Calculated properties

crystal & symmetry & functional & result \\
\hline
RbCuSe & #63 & r2SCAN+rVV10 & dn_avg/dP 39.58 10⁻³ per GPa; max. stress optical coefficient (SOC) 41.2 per TPa; highest AO figure of merit for longitudinal acoustic waves 84.65 10⁻¹⁵ s³/kg; maximum n⁷p²/(ρv) for Brillouin scattering 1330.7 10⁻⁹ m² s/kg \\
barium hexafluoroplumbate(IV) & #12 & r2SCAN+rVV10 & dn_avg/dP 9.45 10⁻³ per GPa; max. stress optical coefficient (SOC) 22.7 per TPa; highest AO figure of merit for longitudinal acoustic waves 12.1 10⁻¹⁵ s³/kg; maximum n⁷p²/(ρv) for Brillouin scattering 131.7 10⁻⁹ m² s/kg \\
PbTeO3 & P21/m & r2SCAN+rVV10 & dn_avg/dP 33.97 10⁻³ per GPa; max. stress optical coefficient (SOC) 57.6 per TPa; highest AO figure of merit for longitudinal acoustic waves 175.9 10⁻¹⁵ s³/kg; maximum n⁷p²/(ρv) for Brillouin scattering 1283.7 10⁻⁹ m² s/kg \\
Cs2P2Se6 & #71 & r2SCAN+rVV10 & dn_avg/dP 160.99 10⁻³ per GPa; max. stress optical coefficient (SOC) 141.8 per TPa; highest AO figure of merit for longitudinal acoustic waves 572.18 10⁻¹⁵ s³/kg; maximum n⁷p²/(ρv) for Brillouin scattering 4926.6 10⁻⁹ m² s/kg \\
Mg2P2Se6 & #148 & r2SCAN+rVV10 & dn_avg/dP 70.81 10⁻³ per GPa; max. stress optical coefficient (SOC) 65.87 per TPa; highest AO figure of merit for longitudinal acoustic waves 502.1 10⁻¹⁵ s³/kg; maximum n⁷p²/(ρv) for Brillouin scattering 2575.6 10⁻⁹ m² s/kg \\
Ba2MgH6 & #164 & r2SCAN+rVV10 & dn_avg/dP 11.29 10⁻³ per GPa; max. stress optical coefficient (SOC) 3.5 per TPa; highest AO figure of merit for longitudinal acoustic waves 3.89 10⁻¹⁵ s³/kg; maximum n⁷p²/(ρv) for Brillouin scattering 175.2 10⁻⁹ m² s/kg \\
Cs2MgH4 & #139 & r2SCAN+rVV10 & dn_avg/dP 27.52 10⁻³ per GPa; max. stress optical coefficient (SOC) 8.08 per TPa; highest AO figure of merit for longitudinal acoustic waves 19.24 10⁻¹⁵ s³/kg; maximum n⁷p²/(ρv) for Brillouin scattering 225 10⁻⁹ m² s/kg \\
lithium hexafluorobismuthate & #148 & r²SCAN & dn_avg/dP 25.10 10⁻³ per GPa; max. stress optical coefficient (SOC) 4.71 per TPa; highest AO figure of merit for longitudinal acoustic waves 11.3 10⁻¹⁵ s³/kg \\
CsSbO2 & #15 & r2SCAN+rVV10 & dn_avg/dP 28.38 10⁻³ per GPa; max. stress optical coefficient (SOC) 35.26 per TPa; highest AO figure of merit for longitudinal acoustic waves 42.1 10⁻¹⁵ s³/kg; maximum n⁷p²/(ρv) for Brillouin scattering 401.7 10⁻⁹ m² s/kg \\
La3MoO6(BO3) & #173 & r2SCAN+rVV10 & dn_avg/dP 3.45 10⁻³ per GPa; max. stress optical coefficient (SOC) 3 per TPa; highest AO figure of merit for longitudinal acoustic waves 1.50 10⁻¹⁵ s³/kg; maximum n⁷p²/(ρv) for Brillouin scattering 94.7 10⁻⁹ m² s/kg \\
SrGeSe2 & #14 & r2SCAN+rVV10 & dn_avg/dP 51.99 10⁻³ per GPa; highest AO figure of merit for longitudinal acoustic waves 191.11 10⁻¹⁵ s³/kg; maximum n⁷p²/(ρv) for Brillouin scattering 4325 10⁻⁹ m² s/kg \\
NH4Cl & P-43m & r2SCAN+rVV10 & dn_avg/dP 14.68 10⁻³ per GPa; max. stress optical coefficient (SOC) 7.5 per TPa; highest AO figure of merit for longitudinal acoustic waves 3.80 10⁻¹⁵ s³/kg; maximum n⁷p²/(ρv) for Brillouin scattering 187.4 10⁻⁹ m² s/kg \\
rhombohedral perovskite cesium tribromogermanate & - & r2SCAN+rVV10 & dn_avg/dP 228.02 10⁻³ per GPa; max. stress optical coefficient (SOC) 150.23 per TPa; highest AO figure of merit for longitudinal acoustic waves 1441.7 10⁻¹⁵ s³/kg \\
YIO4 & #63 & r2SCAN+rVV10 & dn_avg/dP 5.61 10⁻³ per GPa; max. stress optical coefficient (SOC) 14.9 per TPa; highest AO figure of merit for longitudinal acoustic waves 8.13 10⁻¹⁵ s³/kg; maximum n⁷p²/(ρv) for Brillouin scattering 413.7 10⁻⁹ m² s/kg \\
β-thallium(I) tellurite & - & r2SCAN+rVV10 & dn_avg/dP 76.33 10⁻³ per GPa; max. stress optical coefficient (SOC) 73.2 per TPa; highest AO figure of merit for longitudinal acoustic waves 364.11 10⁻¹⁵ s³/kg; maximum n⁷p²/(ρv) for Brillouin scattering 1784.3 10⁻⁹ m² s/kg \\
silver(I) metaphosphate & #19 & r2SCAN+rVV10 & dn_avg/dP 29.12 10⁻³ per GPa; highest AO figure of merit for longitudinal acoustic waves 32.55 10⁻¹⁵ s³/kg; maximum n⁷p²/(ρv) for Brillouin scattering 347 10⁻⁹ m² s/kg \\
thallous dichromate & #15 & r2SCAN+rVV10 & dn_avg/dP 60.99 10⁻³ per GPa; max. stress optical coefficient (SOC) 75.76 per TPa; highest AO figure of merit for longitudinal acoustic waves 304.65 10⁻¹⁵ s³/kg; maximum n⁷p²/(ρv) for Brillouin scattering 2903 10⁻⁹ m² s/kg \\
rubidium indium molybdate & #147 & r2SCAN+rVV10 & dn_avg/dP 41.43 10⁻³ per GPa; max. stress optical coefficient (SOC) 13.58 per TPa; highest AO figure of merit for longitudinal acoustic waves 21.9 10⁻¹⁵ s³/kg; maximum n⁷p²/(ρv) for Brillouin scattering 327.6 10⁻⁹ m² s/kg \\
KBiS2 & C2/c & r2SCAN+rVV10 & dn_avg/dP 88.80 10⁻³ per GPa; max. stress optical coefficient (SOC) 132.34 per TPa; highest AO figure of merit for longitudinal acoustic waves 490.17 10⁻¹⁵ s³/kg; maximum n⁷p²/(ρv) for Brillouin scattering 7178 10⁻⁹ m² s/kg \\
NaInTe2 & #33 & r2SCAN+rVV10 & dn_avg/dP 24.38 10⁻³ per GPa; highest AO figure of merit for longitudinal acoustic waves 23.7 10⁻¹⁵ s³/kg; maximum n⁷p²/(ρv) for Brillouin scattering 348.3 10⁻⁹ m² s/kg \\
InSn2Cl5 & #14 & r2SCAN+rVV10 & dn_avg/dP 108.27 10⁻³ per GPa; max. stress optical coefficient (SOC) 42.44 per TPa; highest AO figure of merit for longitudinal acoustic waves 317.33 10⁻¹⁵ s³/kg; maximum n⁷p²/(ρv) for Brillouin scattering 3153 10⁻⁹ m² s/kg \\
Ba5SrC12O12N12 & #148 & r2SCAN+rVV10 & dn_avg/dP 13.16 10⁻³ per GPa; highest AO figure of merit for longitudinal acoustic waves 9.82 10⁻¹⁵ s³/kg; maximum n⁷p²/(ρv) for Brillouin scattering 297.3 10⁻⁹ m² s/kg \\
Cd2SnBr6 & #162 & r²SCAN & dn_avg/dP 15.46 10⁻³ per GPa; max. stress optical coefficient (SOC) 49.83 per TPa; highest AO figure of merit for longitudinal acoustic waves 22.84 10⁻¹⁵ s³/kg; maximum n⁷p²/(ρv) for Brillouin scattering 461.4 10⁻⁹ m² s/kg \\
Sr2ZnH6 & #225 & r2SCAN+rVV10 & dn_avg/dP 11.32 10⁻³ per GPa; max. stress optical coefficient (SOC) 13.98 per TPa; highest AO figure of merit for longitudinal acoustic waves 6.61 10⁻¹⁵ s³/kg; maximum n⁷p²/(ρv) for Brillouin scattering 378 10⁻⁹ m² s/kg \\
K4PN3 & #146 & r2SCAN+rVV10 & dn_avg/dP 2.31 10⁻³ per GPa; max. stress optical coefficient (SOC) 15.1 per TPa; highest AO figure of merit for longitudinal acoustic waves 1.30 10⁻¹⁵ s³/kg; maximum n⁷p²/(ρv) for Brillouin scattering 76.1 10⁻⁹ m² s/kg \\
RbBO2 & R-3c & r2SCAN+rVV10 & dn_avg/dP 12.23 10⁻³ per GPa; max. stress optical coefficient (SOC) 7.29 per TPa; highest AO figure of merit for longitudinal acoustic waves 6.60 10⁻¹⁵ s³/kg; maximum n⁷p²/(ρv) for Brillouin scattering 113.4 10⁻⁹ m² s/kg \\
RbAg3S2 & #164 & r2SCAN+rVV10 & dn_avg/dP 106.85 10⁻³ per GPa; max. stress optical coefficient (SOC) 171.5 per TPa; highest AO figure of merit for longitudinal acoustic waves 810.02 10⁻¹⁵ s³/kg; maximum n⁷p²/(ρv) for Brillouin scattering 1407.1 10⁻⁹ m² s/kg \\
LiHgSI & #33 & r2SCAN+rVV10 & dn_avg/dP 39.44 10⁻³ per GPa; max. stress optical coefficient (SOC) 22.66 per TPa; highest AO figure of merit for longitudinal acoustic waves 81.8 10⁻¹⁵ s³/kg; maximum n⁷p²/(ρv) for Brillouin scattering 713 10⁻⁹ m² s/kg \\
Pb4SBr6 & Cm & r2SCAN+rVV10 & dn_avg/dP 44.48 10⁻³ per GPa; max. stress optical coefficient (SOC) 92.99 per TPa; highest AO figure of merit for longitudinal acoustic waves 201.36 10⁻¹⁵ s³/kg; maximum n⁷p²/(ρv) for Brillouin scattering 1159 10⁻⁹ m² s/kg \\
RbNaTe & #129 & r2SCAN+rVV10 & dn_avg/dP 10.71 10⁻³ per GPa; max. stress optical coefficient (SOC) 11.86 per TPa; highest AO figure of merit for longitudinal acoustic waves 4.80 10⁻¹⁵ s³/kg; maximum n⁷p²/(ρv) for Brillouin scattering 91.2 10⁻⁹ m² s/kg \\
KBa2In3Br8 & P1 & r2SCAN+rVV10 & dn_avg/dP 53.20 10⁻³ per GPa; highest AO figure of merit for longitudinal acoustic waves 128.51 10⁻¹⁵ s³/kg; maximum n⁷p²/(ρv) for Brillouin scattering 1167.2 10⁻⁹ m² s/kg \\
CsInSBr2 & #64 & r2SCAN+rVV10 & dn_avg/dP 56.35 10⁻³ per GPa; highest AO figure of merit for longitudinal acoustic waves 105.2 10⁻¹⁵ s³/kg; maximum n⁷p²/(ρv) for Brillouin scattering 651 10⁻⁹ m² s/kg \\